When the reaction CH2OH* → CH2* + OH* on Si/Ti-terminated C54-TiSi2(131) (axes a < b < c) is calculated with rev-vdW-DF2, the C-O distance in the transition state (breaking bond) is 1.86 Å, the magnitude of the transition state's imaginary frequency (rigid slab) is 408 cm-1, the net Bader charge on the adsorbate in the transition state is -0.91 e and the zero-point correction to the forward barrier is -0.08 eV. We ran rev-vdW-DF2 on the reaction CO* → C* + O* on Ru/Si-terminated CsCl-type RuSi(110) (remark: a much lower path may exist) and found that its C-O distance in the transition state (breaking bond) is 1.84 Å, its magnitude of the transition state's imaginary frequency (rigid slab) is 343 cm-1, its net Bader charge on the adsorbate in the transition state is -2.41 e and its zero-point correction to the forward barrier is -0.07 eV. When the reaction CF3C(O)2CHC(CF3)O* → hfac* + O* on Ru(0001) (hfac: hexafluoroacetylacetonate) is calculated with rev-vdW-DF2, the C-O distance in the transition state (breaking bond) is 1.72 Å, the magnitude of the transition state's imaginary frequency (rigid slab) is 283 cm-1, the net Bader charge on the adsorbate in the transition state is -1.83 e and the zero-point correction to the forward barrier is -0.05 eV. When the loss of one O atom from adsorbed CCHCHCHCO to the Rh(111) surface, leaving CCHCHCHC* and O* is calculated with rev-vdW-DF2, the C-O distance in the transition state (breaking bond) is 1.89 Å, the magnitude of the transition state's imaginary frequency (rigid slab) is 479 cm-1, the net Bader charge on the adsorbate in the transition state is -1.03 e and the zero-point correction to the forward barrier is -0.06 eV. We ran rev-vdW-DF2 on the carbon-depositing step COH* → OH* + C* on mixed aluminum/nickel-terminated NiAl(110) and found that its C-O distance in the transition state (breaking bond) is 1.81 Å, its magnitude of the transition state's imaginary frequency (rigid slab) is 252 cm-1, its net Bader charge on the adsorbate in the transition state is -1.81 e and its zero-point correction to the forward barrier is -0.03 eV. We ran rev-vdW-DF2 on the reaction CH3C(O)CHC(CH2)O* → CH3C(O)CHCCH2* + O* on Si-terminated NiSi2(111) (remark: the surface itself rearranges) and found that its C-O distance in the transition state (breaking bond) is 2.19 Å, its magnitude of the transition state's imaginary frequency (rigid slab) is 195 cm-1, its net Bader charge on the adsorbate in the transition state is -2.86 e and its zero-point correction to the forward barrier is -0.05 eV. When the loss of one O atom from adsorbed HCO to the Ir(111) surface, leaving CH* and O* is calculated with rev-vdW-DF2, the C-O distance in the transition state (breaking bond) is 1.88 Å, the magnitude of the transition state's imaginary frequency (rigid slab) is 525 cm-1, the net Bader charge on the adsorbate in the transition state is -0.77 e and the zero-point correction to the forward barrier is -0.07 eV. We ran rev-vdW-DF2 on O atom transfer from adsorbed HCO to the Si-terminated TaSi2(10-12) surface, leaving CH* and found that its C-O distance in the transition state (breaking bond) is 1.89 Å, its magnitude of the transition state's imaginary frequency (rigid slab) is 419 cm-1, its net Bader charge on the adsorbate in the transition state is -2.14 e and its zero-point correction to the forward barrier is -0.05 eV.